[RPBE ΔSCF on r²SCAN+rVV10 geometries] clean Ta(110), Cl atom (bonded to 3 Ta of the surface) of the adsorbed product of the step TaCl5 → TaCl4* + Cl*, at a coverage of 0.81/nm² (remark: not checked against measurements; the product may have lower forms): ΔEB(Cl 2p3/2) + Φ(adsorbate-free surface), relative to the average over 5 Cl bonded to Ta in gaseous TaCl5 = -1.37 eV
[LDA on r²SCAN+rVV10 geometries] Pca2_1 ZrO2(111) ferroelectric capacitor with Cr(111) electrodes under short-circuit boundary conditions, abrupt single-domain model, 6 cation planes across the film, bcc Cr lattice-matched to the film by strain, cubic fluorite as the polarization reference (remark: the same calculation in r2SCAN+rVV10 missed its lab check; the electrode is strained by up to 6.5%; an electrode reconstructed; sensitive to spin; includes any change in the interface's bonding): electron barrier change ΔΦn upon polarization switching (away from the electrode minus toward it) = -0.32 eV
[rev-vdW-DF2//r²SCAN+rVV10] β-PbF2(111) surface, reaction Pb(C2H5)* + F* + C2H6(g) → Pb(C2H5)2* + HF(g) at a top Pb atom (originally bonded to 7 F), 1.35 nm^2 surface supercell (remark: not checked against measurements; a state may be metastable; includes a rearrangement of the surface; may include a rearrangement of the surface): reaction energy for uptake of the ligand = 2.04 eV
[rev-vdW-DF2 on r²SCAN+rVV10 geometries] non-crystalline SiC hydrogenated to 42 at.% H (cell formula Si40C44H60), reaction Si-CH3 + HBr → Si-Br + CH4 of one molecule with one Si-CH3 bond, at a representative 1.89 Å Si–C bond, with the attacked Si coordinated by 4 C, and the leaving C by 3 H and 1 Si at 111°, 111° and 112° to that bond (remark: the same calculation in r2SCAN+rVV10 missed its lab check on reaction energies; the glass is a bond-switching model): overall reaction energy from the separated molecule and glass to the reacted glass and gaseous by-product (negative if exothermic) = -1.27 eV
[BEEF-vdW on rescaled rev-vdW-DF2 geometries] migration of the B atom deeper into W at its (110) surface, B areal density 1.8 nm⁻², initial state: most stable surface site, final state: most stable subsurface site no deeper than 2.15 Å (remark: not checked against measurements; a lower route may have been missed): ZPE-uncorrected overall barrier = 2.65 eV
[PBEsol ΔSCF on r²SCAN+rVV10 geometries] bare C54-TiSi2(001), C atom (bonded to 3 H and N; one of 6 alike) of intact adsorbed HfCp(NMe2)3, coverage 0.64 per nm² (remark: not checked against measurements; the thin slab distorts; the surface is metastable, as it has a lower form; partly dissociated, with a bond stretched by over 18%; at best metastable, as a reacted form is lower): chemical shift ΔEb of the C 1s core level, vacuum-referenced by adding the adsorbate-free surface's work function, relative to C bound to 3 H and N in an isolated HfCp(NMe2)3 molecule = -1.28 eV
[optB88-vdW on rev-vdW-DF2 geometries] bare RuAl(110), ordered monolayer of the carboxylic acid C7H6O2 (R-COOH → RCOO* + ½ H2, R = phenyl), 3.99 molecules per nm², 2 per cell (remark: not checked against measurements; r2SCAN+rVV10's magnetism here may be an artefact; noisy by about 0.05 eV): substrate work function before coating = 4.92 eV
[optB88-vdW//rev-vdW-DF2] the reaction SiHCl3* → SiHCl2* + Cl* on Si-terminated NbSi2(10-12) precovered with 16.3 F per nm², 1.53 nm² cell (remark: the same calculation in rev-vdW-DF2 missed its lab check on clean surfaces' barriers; the layer has a lower arrangement that the search missed; the barrier may be too high, as the path starts above the reactants' lowest state; the surface itself rearranges; the layer rearranges into a higher form than its reference, and a lower one may exist; may include a further rebuilding of the surface; the clean surface's value is doubtful): ΔEa,app (covered − clean), with gas-phase reference states = 4.31 eV
[ωB97M-V/C-PCM//B3LYP-D4] solution-phase reaction CH3C(O)OOH + SiH2(NH2)(SiH3) → CH3COOH + SiH2(NH2)(OSiH3) (solvent: water), purely implicit solvation in pure water, undissociated molecules at 1 M (remark: checked against only a few measurements): Gibbs free energy change for the reaction at 25 °C = -538.1 kJ mol⁻¹
[r2SCAN] wurtzite Al0.75Sc0.25N with 8.33% Si on the cation sublattice and 8.33% C on the anion sublattice, 0 GPa, one Al32Sc12Si4C4N44 quasirandom supercell, spatially uniform +P to −P switching through P6_3/mmc (remark: not checked against measurements): ferroelectric switching barrier = 181.5 meV per formula unit, end-point energy difference of the switching path (final minus initial) at fixed dopant arrangement = 46.0 meV per formula unit, switched charge density along c divided by two (Ps) = 118.6 μC/cm2
[LAK on r²SCAN geometries] amorphous ternary oxide containing indium and zinc in a mole ratio of 1 to 5, O atom (bonded to 1 In and 3 Zn; 2.62 Å from the defect) at interstitial H (charge -1; as H on metal; nearest metals In at 1.8 Å, Zn at 1.8 Å, Zn at 2.8 Å, Zn at 2.9 Å and Zn at 3.0 Å) (remark: such values missed their lab check; a learned potential made the glass; usually not the lowest form at this charge): nuclear quadrupole coupling constant C_Q of ¹⁷O = 1.38 MHz
[binary-encounter-Bethe (BEB) theory on G0W0 levels//ωB97X-D3(BJ)] gaseous SnMe2(NH2), name: amidodimethyltin (remark: this method missed its lab check): total electron ionization (EI) cross-section maximum = 14.1 Å²
[r²SCAN+rVV10//rev-vdW-DF2] Ni(CH2CCH2) on SiCl-precovered (8.6 nm⁻²) Ni-terminated δ-Ni2Si(100), b<a<c, cell cross-section 1.05 nm^2 (remark: the same calculation in rev-vdW-DF2 missed its lab check on clean surfaces; the layer has a lower arrangement that the search missed; it binds differently on the clean surface): shift in adsorption energy vs. the clean surface (positive if weaker) = 2.57 eV
[r²SCAN with half a core hole] amorphous 2:1:1 indium-gallium-zinc oxide, O atom (neighbours Ga at 1.82 Å (which has 4 O), In at 2.13 Å (6 O), In at 2.31 Å (5 O); 2.36 Å from the defect) at an O vacancy (charge 0; the missing O was bonded to 2 Ga and 1 Zn; nearest metals Ga at 1.4 Å, Ga at 1.5 Å, Zn at 2.1 Å, Ga at 2.8 Å and Ga at 3.7 Å), broadened by 1 eV, energy scale aligned to the experimental peak of ZnO (remark: such values missed their lab check; a learned potential made the glass): photon energy at which the O K-edge absorption cross section first reaches 0.25 Mb = 531.96 eV, absorption-weighted mean photon energy ⟨E⟩ at the O K edge from 528 to 548 eV = 538.56 eV, position of the only O K-edge absorption peak = 534.4 eV
[HSE06] ZrSiO4 in I41/amd, nitrogen replacing oxygen, net magnetization 0 μB (q = +5), 1 μB (q = +4), metastable geometry for q = +4 (remark: it has rearranged away from the named sites; the same atoms are lower as another defect; a lower electronic state was found; an unsure charge correction; such values missed their lab check): lattice relaxation energy in charge state +5, starting from the relaxed structure of charge state +4 = 3.55 eV, lattice relaxation energy in charge state +4, starting from the relaxed structure of charge state +5 = 0.48 eV
[rev-vdW-DF2] gaseous Cr(C10H12O2)(CO)3 (C10H12O2 has SMILES CC1(c2ccccc2)OCCO1), of the crystal in space group P-1, Z = 2 (primitive cell): dipole moment magnitude = 5.03 D, minimum harmonic wave number = 27 1/cm, mean distance between bonded chromium and carbon atoms = 2.083 Å
[rev-vdW-DF2//r²SCAN+rVV10] hydroxylated α-Al2O3(1-102), with 4.1 terminal OH and 4.1 bridging OH per nm², after replacing 5.8 OH per nm² by F, removal of one surface atom as AlF3(g), 1.22 nm^2 surface supercell (remark: not checked against measurements; a rebuilt layer, which a real surface needn't reach; an upper bound; the starting surface has a lower form): minimum removal energy over the sites sampled, any ligands coming from the surface = 4.79 eV
[r²SCAN+rVV10 with HSE06 band edges] cristobalite-like GeSe2 in I-42d, interstitial titanium (remark: a lower state may be missing; less sure for a partly filled d or f shell; a charge may not be stable; an unsure finite-size correction): (2+/3+) thermodynamic transition level above the valence band edge = 0.23 eV, (2+/3+) thermodynamic transition level below the conduction band edge = 2.14 eV
[ωB97M-V/C-PCM//B3LYP-D4] the aqueous cleavage of the Sn-O bond of Sn(CH3)(OH)2-OSn(OH)2CH3 (a cluster model of a tin-oxo resist) by H2PO4⁻, 3 further explicit waters, etchant at 1 mol/L, a path on which the metal first binds the new group (remark: this method missed its lab check; rough, as its top isn't a saddle; the metal has fewer neighbors than in many solids, so may react far more easily than its film; the metal may hold too few waters; ωB97M-V's barriers on metals are below measured ones; forms with a further bridge, which can be much lower, were left out): overall free-energy barrier ΔG‡ (25 °C, largest climb from the reactants or any earlier minimum) = 18.5 kJ mol⁻¹, log10 of the per-bond transition state theory rate in s⁻¹ at 25 °C in 1 M etchant = 9.6
[r2SCAN] amorphous In-Zn oxide (In:Zn = 1:3), In atom (with a share of the trapped electrons; neighbours O at 2.21, 2.24 and 2.31 Å; nearest metal Zn at 2.84 Å; 2.73 Å from the defect) at interstitial H (charge -1; as a hydroxyl; nearest metals Zn at 2.3 Å, Zn at 2.4 Å, Zn at 2.4 Å, In at 2.7 Å and Zn at 2.8 Å) (remark: not checked against measurements; a learned potential made the glass; it may ionize in a larger cell; metals trap two of the electrons, and in HSE06 such forms are almost never as stable as charge +1; includes a lasting rearrangement of the glass; without the cell's charged background, about 0.2 eV higher per unit of positive charge; with the core hole its sign may differ): ΔEB(In 1s, initial state) with respect to the pristine-film In average = 0.46 eV, initial-state In 1s core-level shift (CLS) from the same atom's binding energy in the pristine structure = 0.34 eV
[r²SCAN with semicore states] amorphous In-Ga-Zn oxide (In:Ga:Zn = 1:1:4), O atom (bonded to 1 Ga and 3 Zn at 1.86 to 2.05 Å), defect-free, quenched sample 5 (remark: such values missed their lab check; a learned potential made the glass): nuclear quadrupole coupling constant C_Q of ¹⁷O = -2.43 MHz
[a mean-field microkinetic model on r²SCAN+rVV10//rev-vdW-DF2 (worse than guessing on published processes)] thermal ALD cycle Ru(chd)(CO)3 / purge / N2H4 / purge for Ru on Ru(10-15), doses: 10 Pa for 2 s then 100 Pa for 10 s, with 5 s purges, chd: 1,3-cyclohexadiene (remark: this model missed its lab check; every site acts as a step edge in the model; the precursor already loosens a ligand as it lands; the model has no sink for the precursor's carbon, so any that stays limits growth; unlimited, CVD-like growth from an endless supply of gas, with solid C favoured): net Ru gain per ALD cycle at a substrate temperature of 400 °C = 14000 atoms/nm²
[PBEsol ΔSCF on r²SCAN geometries] c-Si, tellurium–tellurium defect pair (Te_Si–Te_Si), charge 0, atom: Te with 3 Si at 2.57 to 2.58 Å, part of the defect (remark: such values missed their lab check, which had only other elements; one k-point can split like atoms by about 0.3 eV; less sure, as charge may have moved towards the hole): Te 3d core-level shift with respect to Te_Si in the +2 charge state = -1.32 eV
[r²SCAN-D4/SMD//B3LYP-D4] the aqueous cleavage of the Hf-O bond of HfF3-OHf(OH)3 (a cluster model of HfO2) by HF with H3O⁺, 3 further explicit waters, etchant at 1 mol/L, its parts already together, an alternative to the lowest path found, a path on which the metal first binds the new group (remark: this method missed its lab check; a structure keeps a stray imaginary mode; the metal has fewer neighbors than in many solids, so may react far more easily than its film; the metal may hold too few waters; ωB97M-V's barriers on metals are below measured ones; forms with a further bridge, which can be much lower, were left out): overall free-energy barrier ΔG‡ (25 °C, largest climb from the reactants or any earlier minimum) = 49.4 kJ mol⁻¹
[HSE06] ordered Hf0.5Zr0.5O2 in Pc, nitrogen–fluorine defect pair (N_O–F_O), polar orthorhombic phase, Hf and Zr in alternate (001) planes, charge -1, spin 1/2, on the O site with 1 Hf and 2 Zr at a mean 2.11 Å and the O site with 2 Hf and 2 Zr at a mean 2.19 Å, about C1 symmetry, nucleus: Zr with 7 O at 2.08 to 2.21 Å, 3.31 Å from the atom with the most spin: net spin within the atom's Voronoi cell = 0.102 electrons, Ns↑ − Ns↓ in the atom's PAW sphere = 0.007 electrons, d-projected spin magnetization within the atom's PAW sphere = 0.073 electrons
[optB88-vdW//rev-vdW-DF2] reaction TiO(CH3CH(CH3)O)2* → Ti(CH3CH(CH3)O)2* + O* on N/Ti-terminated TiN(100) (remark: the same calculation in rev-vdW-DF2 missed its lab check): intrinsic activation energy of the surface step, from the adsorbed reactant = 2.55 eV
[transition-state theory on RPBE//r²SCAN+rVV10] clean InP(110), reaction Sb(CH3)3(g) → Sb(CH3)2* + CH3* (dissociative adsorption; Sb(CH3)2 goes to the P atom and CH3 to the In atom) at two top atoms that face each other across a trough (bare In and bare P), 1.47 nm² cell (remark: r2SCAN+rVV10 missed its lab check on barriers): log10(k/s⁻¹) from the adsorbed state at 400 °C = 2.1
[rev-vdW-DF2] clean Al(111), ordered monolayer of the phosphonic acid C11H26NO3P (R-PO(OH)2 → RPO3H* + ½ H2, R = 11-aminoundecyl), coverage 4.15 molecules nm⁻², 2 per surface cell (remark: not checked against measurements; a thicker slab binds a little more weakly): monolayer formation energy per molecule from the uncoated substrate and the vapor (negative values favorable) = -3.42 eV, area-normalised energy of reaction between the uncoated substrate and the vapour (negative when exothermic) = -14.2 eV/nm²
[DD-PBE0 on HSE06 geometries] cubic diamond (C), magnesium–vacancy pair (v_C–Mg_C), charge +1, spin 3/2, about C2h symmetry, nucleus: C with 4 C at 1.53 to 1.56 Å, 4.46 Å from the atom with the most spin, mean of 4 alike (remark: a state with opposed spins is lower; the ground state is unsure): A_iso(¹³C) = 4.89 MHz, b(¹³C) (where A∥ = a + 2b) = 0.81 MHz, net spin within the atom's Voronoi cell = 0.018 electrons
[r2SCAN] a perfect crystal of fcc Cu, pulled normal to (55-1) at 0 K with the lateral lattice held and no shear, in its smallest cell, which allows no slip, tension positive: normal traction at 30% strain = 21.9 GPa, normal traction at 33% strain = 21.9 GPa, normal traction at 36% strain = 21.8 GPa
[TASK on r²SCAN geometries] InN in the P63mc structure containing 4.5×10²⁰ selenium impurities per cubic centimeter on 1.39% of the nitrogen lattice positions, periodic neutral impurities, r2SCAN lattice of the undoped host, spin-orbit coupling neglected (remark: the same calculation in HSE06 missed its lab check): theoretical dopant-induced band-gap change ΔEg between host-derived band edges = 0.002 eV
[HSE06] zinc-blende SiGe in F-43m, Re on Si's site, an ordered alloy, charge 0, spin 1/2, about D2d symmetry, nucleus: Ge with 3 Si at 2.41 Å and 1 Re at 2.42 Å, 2.42 Å from the atom with the most spin, mean of 4 alike (remark: the isotropic part lacks core polarization): ⁷³Ge principal hyperfine coupling constant of smallest magnitude = 15.4 MHz, ⁷³Ge principal hyperfine coupling constant of intermediate magnitude = 16.2 MHz, largest-magnitude principal value of the ⁷³Ge hyperfine tensor = 18.8 MHz